Simulation summary

With r2SCAN+rVV10//rev-vdW-DF2, we obtain for the reaction Ru(C2H5)Cp(CO)2(g) + 5/2 HCHO(g) → Ru(s) + 7/2 C2H2(g) + 9/2 CO(g) + 4 H2(g) (remark: this method missed its lab check, putting depositions too far uphill) an electronic energy of reaction of 11.94 eV, a reaction free energy at 200 °C with each gas at 1 bar of 4.98 eV, a reaction free energy at 300 °C with each gas at 1 bar of 3.77 eV and a reaction free energy at 400 °C with each gas at 1 bar of 2.55 eV.

With optB88-vdW//rev-vdW-DF2, we obtain for the reaction Al(CH3CH(CH2)CH3)3(g) + 1/3 [CuCl]3(g) → Cu(s) + Al(CH3CH(CH2)CH3)2Cl(g) + CH3C(CH2)CH3(g) + 1/2 H2(g) (remark: this method missed its lab check, putting depositions too far uphill) an electronic energy of reaction of -0.71 eV, a reaction free energy at 200 °C with each gas at 1 bar of -1.68 eV, a reaction free energy at 300 °C with each gas at 1 bar of -1.85 eV and a reaction free energy at 400 °C with each gas at 1 bar of -2.03 eV.

Calculations on the reaction Sc(Me-amd)Cp2(g) + 15/8 SiH2Cl2(g) → ScSi(s) + 5/2 CpH(g) + 7/8 SiHCl3(g) + 3/2 HCN(g) + 17/8 H2(g) + 1/4 N2(g) + 9/8 HCl(g) (Me-amd: N,N'-dimethylacetamidinate) with optB88-vdW//rev-vdW-DF2 (remark: this method missed its lab check, putting depositions too far uphill) yield an electronic energy of reaction of 6.88 eV, a reaction free energy at 200 °C with each gas at 1 bar of 2.73 eV, a reaction free energy at 300 °C with each gas at 1 bar of 1.99 eV and a reaction free energy at 400 °C with each gas at 1 bar of 1.25 eV.

Calculations on the reaction Rh(hfac)(CO)2(g) + 2 HCOOH(g) → Rh(s) + CF3CHO(g) + 7 CO(g) + 1/2 H2(g) + 3 HF(g) (hfac: hexafluoroacetylacetonate) with rev-vdW-DF2 (remark: this method missed its lab check, putting depositions too far uphill) yield an electronic energy of reaction of 6.03 eV, a reaction free energy at 200 °C with each gas at 1 bar of -0.92 eV, a reaction free energy at 300 °C with each gas at 1 bar of -2.22 eV and a reaction free energy at 400 °C with each gas at 1 bar of -3.51 eV.

Calculations on the reaction 1/2 Co2(CO)8(g) + 4 N2O(g) → Co(s) + 4 CO2(g) + 4 N2(g) with RPBE//rev-vdW-DF2 (remark: this method missed its lab check, putting depositions too far uphill) yield an electronic energy of reaction of -11.16 eV, a reaction free energy at 200 °C with each gas at 1 bar of -13.48 eV, a reaction free energy at 300 °C with each gas at 1 bar of -13.93 eV and a reaction free energy at 400 °C with each gas at 1 bar of -14.39 eV.

With RPBE//rev-vdW-DF2, we obtain for the reaction MoF5(g) + 5/4 SiHCl3(g) + 5/4 H2(g) → Mo(s) + 5/4 SiF4(g) + 15/4 HCl(g) (remark: this method missed its lab check, putting depositions too far uphill) an electronic energy of reaction of -2.44 eV, a reaction free energy at 200 °C with each gas at 1 bar of -3.15 eV, a reaction free energy at 300 °C with each gas at 1 bar of -3.30 eV and a reaction free energy at 400 °C with each gas at 1 bar of -3.44 eV.

With r2SCAN+rVV10//rev-vdW-DF2, we obtain for the reaction Ni(dmap)2(g) + 3 SiH2Cl2(g) → NiSi(s) + Hdmap(g) + CH3N(CH3)CH2C(CH3)O(g) + 2 SiHCl3(g) + 2 H2(g) (Hdmap: 1-dimethylamino-2-propanol, dmap: 1-dimethylamino-2-propoxide) (remark: this method missed its lab check, putting depositions too far uphill) an electronic energy of reaction of -0.86 eV, a reaction free energy at 200 °C with each gas at 1 bar of -2.54 eV, a reaction free energy at 300 °C with each gas at 1 bar of -2.85 eV and a reaction free energy at 400 °C with each gas at 1 bar of -3.17 eV.

Calculations on the reaction Ir(hfac)(CO)2(g) + NH3(g) → Ir(s) + 2 CF3CHO(g) + HCN(g) + 2 CO(g) + 1/2 H2(g) (hfac: hexafluoroacetylacetonate) with r2SCAN+rVV10//rev-vdW-DF2 (remark: this method missed its lab check, putting depositions too far uphill) yield an electronic energy of reaction of 4.55 eV, a reaction free energy at 200 °C with each gas at 1 bar of 1.35 eV, a reaction free energy at 300 °C with each gas at 1 bar of 0.76 eV and a reaction free energy at 400 °C with each gas at 1 bar of 0.19 eV.

With RPBE//rev-vdW-DF2, we obtain for the reaction NiCp(NO)(g) + 4 N2O(g) → Ni(s) + 5 CO(g) + 5/2 H2(g) + 9/2 N2(g) (remark: this method missed its lab check, putting depositions too far uphill) an electronic energy of reaction of -6.22 eV, a reaction free energy at 200 °C with each gas at 1 bar of -12.14 eV, a reaction free energy at 300 °C with each gas at 1 bar of -13.18 eV and a reaction free energy at 400 °C with each gas at 1 bar of -14.23 eV.

With rev-vdW-DF2, we obtain for the reaction Ti(N(CH3)2)2Cl2(g) + 2 Si3H8(g) → TiSi2(s) + 2 CH3NCH2(g) + 2 SiH3Cl(g) + 2 H2(g) + 2 SiH4(g) (remark: this method missed its lab check, putting depositions too far uphill) an electronic energy of reaction of 2.26 eV, a reaction free energy at 200 °C with each gas at 1 bar of -0.87 eV, a reaction free energy at 300 °C with each gas at 1 bar of -1.42 eV and a reaction free energy at 400 °C with each gas at 1 bar of -1.97 eV.

Calculations on the reaction Zr(CH3O)(MeCp)2(CH3)(g) + 2 [AlCl3]2(g) + 5/2 H2(g) → ZrAl3(s) + Al(CH3)Cl2(g) + 2 cyclo[C(CH2)CHCHCHCH](g) + CO(g) + 10 HCl(g) with r2SCAN+rVV10//rev-vdW-DF2 (remark: this method missed its lab check, putting depositions too far uphill) yield an electronic energy of reaction of 19.73 eV, a reaction free energy at 200 °C with each gas at 1 bar of 13.01 eV, a reaction free energy at 300 °C with each gas at 1 bar of 11.77 eV and a reaction free energy at 400 °C with each gas at 1 bar of 10.53 eV.

Calculations on the reaction 3/7 Mo5Si3(s) + Si3H8(g) → 15/7 MoSi2(s) + 4 H2(g) with optB88-vdW//rev-vdW-DF2 (remark: not checked against measurements) yield an electronic energy of reaction of -1.86 eV, a reaction free energy at 200 °C with each gas at 1 bar of -3.22 eV, a reaction free energy at 300 °C with each gas at 1 bar of -3.46 eV and a reaction free energy at 400 °C with each gas at 1 bar of -3.72 eV.